1. ordered Zr0.25Ti0.75Se2 in Cm: GGA-PBEsol formation energy per atom -1.1 eV per atom
2. ordered CsTa0.5Nb0.5O3 in R3m: r2SCAN meta-GGA formation energy per atom -2.6 eV per atom
3. Ca2SiO4 in Pbam: vdW-DF-cx formation energy per atom -3.2 eV per atom [observed: Ca2SiO4 (phase not stated): formation enthalpy = -538.5 kcal/mol (298 K)]
4. VRuIr2O8 in Immm: TM (remark: doubtful: it includes the strain energy of another functional's geometry) formation energy per atom -1.3 eV per atom